Simulation summary

| compound | symmetry | system | theory | remark | result |
|---|---|---|---|---|---|
| a-InGaZnO (In:Ga:Zn = 1:1:4) | - | O atom (bonded to 1 In and 2 Ga; 3.22 Å from the defect) at interstitial H (charge -1; as a hydroxyl; nearest metals Ga at 2.4 Å, Ga at 2.6 Å, Ga at 2.6 Å, Zn at 2.7 Å and Zn at 2.8 Å) | LAK on r2SCAN geometries | such values missed their lab check; a learned potential made the glass; it may ionize in a larger cell; metals trap two of the electrons, and in HSE06 such forms are almost never as stable as charge +1; includes a lasting rearrangement of the glass | ¹⁷O NMR quadrupolar coupling parameter C_Q 4.36 MHz |
| ZnSe (F-43m) with Ga on 3.12% of the Zn sites (6.9×10²⁰ cm⁻³) | - | periodic array of neutral dopants, at the undoped r2SCAN lattice, no spin-orbit coupling | TASK on r2SCAN geometries | not checked against measurements; its carriers are neither clearly free nor bound; the conduction band edge is ill-defined | doping-induced conduction band edge shift ΔEc for the lowest split level (majority spin) -0.670 eV; lowest majority-spin CBM sublevel spectral weight 36 %; doping-induced shift of the second-lowest sublevel of the split conduction band edge (majority spin) 0.207 eV; spectral weight of the second-lowest component of the split conduction band edge, spin majority 62 % |
| the product complex of the gas-phase reaction Mo((CH3)3CN)2(N(CH3)2)2 + SiH3OH → Mo((CH3)3CN)2(N(CH3)2)(OSiH3) + HN(CH3)2 | - | singlet; second reactant: a molecular model of a lone silanol, in its smallest model; surface modeled: silica | ωB97X-D3(BJ) | - | length of the Mo–N bond that is cleaved in the reaction 2.54 Å; Mayer bond order of the Mo–N bond broken in the reaction 0.31; length of the H–O bond that is cleaved in the reaction 2.14 Å; Mayer bond order of the H–O bond broken in the reaction 0.00; Mo–O separation for the bond created by the reaction 1.98 Å; Mo–O Mayer BO (bond made in the reaction) 0.64 |
| bare AlN(10-10) | - | C atom (in C5H2F5O2; bonded to 3 F and C) of reacted hexafluoroacetylacetone (enol) (split into C5H2F5O2 (on Al and N) and F (on Al)), coverage 1.08 per nm² | HSE06 ΔSCF on r2SCAN+rVV10 geometries | its lab check passed, but had no case like this; other products may be lower; less sure, as electrons probably drifted into a level that the hole pulls down | C 1s binding energy (referenced to the vacuum level of the adsorbate-free surface, calibrated to one measured line) 297.66 eV |
| NbN | P-6m2, no. 187 | F_i defect, in 1 bar HF + 1 bar H2, provided no compound precipitates | PBEsol on rescaled r2SCAN geometries | not checked against measurements | common logarithm of the equilibrium F-to-host atom ratio in solid solution at 100 °C -55.6; common logarithm of the equilibrium F-to-host atom ratio in solid solution at 400 °C -33.3; common logarithm of the equilibrium F-to-host atom ratio in solid solution at 800 °C -22.9 |
| ZrB2 | P6/mmm | Pd on B's site | PBEsol on r2SCAN geometries | not checked against measurements; may not be converged with the cell's size | solution energy of Pd relative to bulk Pd and bulk B 3.98 eV |
| hydroxylated wurtzite ZnO(0001), with 5.6 bridging OH per nm² | - | O atom (in C3H7O; bonded to C, and to Zn of the surface; accepting 2 H bonds from O) of reacted iPrOH (split into C3H7O (on Zn) and H (on O)), coverage 0.92 per nm² | HSE06 ΔSCF on r2SCAN+rVV10 geometries | the slab has an unscreened polarization field; the slab's own field lowers the top's lines by roughly 0.2 eV against the substrate's; other products may be lower | O 1s binding energy (referenced to the vacuum level of the adsorbate-free surface, calibrated to one measured line) 533.79 eV; O 1s binding energy shift relative to the substrate peak 0.68 eV |
| the gas-phase reaction Ti(NCO)(OMe)3 → Ti(OMe)3 + NCO | - | - | a collision-limit estimate on ωB97M(2)//PBE0-D3(BJ) | not checked against measurements | log10(k∞,max/s⁻¹) at 200 °C -28.1; log10(k∞,max/s⁻¹) at 300 °C -19.8; log10(k∞,max/s⁻¹) at 400 °C -13.9 |